Q: What does DFT-HSE06 give for Ba2Pt6AlP [R-3m, rhombohedral] (remark: doubtful: it includes the strain energy of another functional's geometry)?
A: The ΔHf is -0.96 eV/atom.